First-principles data

[DFT (LDA)] Cd2Pb2STe3 (P3m1): formation energy = -0.29 eV atom⁻¹